DFT results

HfNbN<sub>2</sub> (Pbcm, orthorhombic) was studied in MACE-MPA-0 (machine-learned potential), where its B<sub>0</sub> equals 311 GPa.

SrMg<sub>6</sub>La<sub>5</sub> (Immm, orthorhombic) was studied in GGA-PBEsol, where its B<sub>0</sub> equals 34 GPa.

LaCoPdSb<sub>2</sub> (P4/nmm, tetragonal) was studied in MACE-MPA-0 (machine-learned potential), where its B<sub>0</sub> equals 90 GPa.

Mg<sub>2</sub>ScZn (I4/mmm, tetragonal) was studied in MACE-MPA-0 (machine-learned potential), where its B<sub>0</sub> equals 48 GPa.

Within MACE-MPA-0 (machine-learned potential), Cs<sub>2</sub>NaAs (P6<sub>3</sub>/mmc, hexagonal) (remark: doubtful: it relaxed to a cell whose proportions differ from the given one's by over 8%) is found to have a B<sub>0</sub> of 9 GPa.

Within PET-MAD-S 1.6 (machine-learned potential), Sc4SbS2 (Cmcm) is found to have a B<sub>0</sub> of 85 GPa.

TaSn2S4Se2 (Cm) was studied in rVV10, where its B<sub>0</sub> equals 31 GPa.

Sc<sub>2</sub>HfIr<sub>2</sub> (P-3m1, trigonal) was studied in PET-OMAD-S (machine-learned potential), where its B<sub>0</sub> equals 141 GPa.

WPt<sub>6</sub>Cu<sub>5</sub> (Cmmm, orthorhombic) was studied in EAM (force field) (remark: doubtful: it relaxed to a cell whose proportions differ from the given one's by over 8%), where its B<sub>0</sub> equals 200 GPa.

Within PET-OMAD-S+D3(BJ) (machine-learned potential), HfZr2S3Se3 (R3) is found to have a B<sub>0</sub> of 46 GPa.

Cu<sub>3</sub>HgCo<sub>4</sub>S<sub>8</sub> (R-3m, rhombohedral) was studied in PET-OMat-S (machine-learned potential), where its B<sub>0</sub> equals 92 GPa.

Within PET-OMat-S+D3(BJ) (machine-learned potential), RbAlS<sub>2</sub> (C2, monoclinic) is found to have a B<sub>0</sub> of 13 GPa.